First-principles data

Within r2SCAN meta-GGA, the monoclinic Pd₅Se (010) surface [No. 12] (Pd₅Se termination above Pd₅Se) is found to have a surface energy γ of 1.10 J m⁻².